DFT results

At the PBEsol level, the (11-20) face of AgYOSe (space group R-3m) (3.9 Å thick) shows an E_vac − E_CBM of 3.87 eV.
According to r²SCAN, the (11-20) face of Cd₄NaP₃ (space group R-3m) (10.8 Å thick) has an E_vac − E_CBM of 4.34 eV.
According to HSE06, the (1 0 1) face of scheelite-type VLuO₄ (space group I4₁/a) (9.0 Å thick) has an E_vac − E_CBM of 2.39 eV.
At the LDA level, a sheet of GeO shows an E_vac − E_CBM of 3.16 eV.
At the PBEsol level, the (010) surface of PbCdSn2Te4 (space group C2/m) (8.8 Å film) shows an E_vac − E_CBM of 4.17 eV.
According to r²SCAN, the (0 0 1) face of ZnMgSi₂O₆ (space group C2/c) (9.9 Å thick) has an E_vac − E_CBM of 3.74 eV.
According to HSE06, an As-on-Se substitution in a sheet of BiSeBr (on 1 of 12 sublattice sites) (remark: doubtful) has an E_vac − E_CBM of 5.76 eV.
According to HSE06, the (11-20) face of NiCaO₃ (space group R-3c) (8.0 Å thick) (remark: doubtful) has an E_vac − E_CBM of 6.51 eV.
At the HISS level, the (11-20) face of CuMgNaF₆ (space group P312) (7.7 Å thick) (remark: doubtful: the run may have ended in a false, metastable or unconverged electronic or spin state) shows an E_vac − E_CBM of 7.05 eV.
At the TM level, a two-dimensional structure of InSrBF₆ (space group P1) (1L) (remark: doubtful) shows an E_vac − E_CBM of 3.58 eV.
At the HSE06 level, the (10-10) face of UK₂F₆ (space group P-62m) (11.3 Å thick) shows an E_vac − E_CBM of 1.59 eV.
At the HSE06 level, the (1 1 0) face of LaCN₂F (space group P2₁/m) (6.3 Å thick) (remark: doubtful: the cells may differ in a second way, such as a distortion that only some of them made, so their differences needn't come from the stated change) shows an E_vac − E_CBM of 1.37 eV.
According to PBEsol, the (100) surface of KIO2F2 (space group Pca21) (12.4 Å film) has an E_vac − E_CBM of 2.37 eV.
According to TPSS, the (1 1 0) face of WHfBaN₄ (space group P2₁/m) (7.9 Å thick) has an E_vac − E_CBM of 1.79 eV.
At the PBEsol level, the (010) surface of Sr2FeNbO6 (space group P21/c) (5.6 Å film) (remark: not the ground state) shows an E_vac − E_CBM of 3.06 eV.
At the r²SCAN level, the (100) surface of In2Ga2S3Se3 (space group C2) (4.8 Å film) shows an E_vac − E_CBM of 5.10 eV.
At the rev-vdW-DF2 level, a two-dimensional structure of Ti₂Hf₃S₄Se₆ shows an E_vac − E_CBM of 5.52 eV.
According to rVV10, a sheet of N2S3Cl2 (space group P21) (2 layers) (remark: doubtful) has an E_vac − E_CBM of 4.86 eV.
According to HSE06, a two-dimensional structure of Ge₄SSe₃ (space group P2₁/m) (1L) has an E_vac − E_CBM of 3.19 eV.
According to r2SCAN+rVV10, the (100) surface of SnSi3 (space group Pmmn) (12.1 Å film, hydrogen-capped) has an E_vac − E_CBM of 3.55 eV.
According to mBEEF, the (0 1 0) face of Cu₂SiS₂Se (space group Imm2) (11.0 Å thick) has an E_vac − E_CBM of 4.04 eV.
At the HSE12s level, the (1 0 0) face of BiMgCs (space group P4/nmm) (10.0 Å thick) shows an E_vac − E_CBM of 2.32 eV.
According to r²SCAN, a two-dimensional structure of InClBr₂ (space group C2) (3 layers thick) has an E_vac − E_CBM of 4.23 eV.
According to TASK, the (1 0 0) face of Al₄InP₂As₃ (space group Imm2) (6.0 Å thick) has an E_vac − E_CBM of 4.63 eV.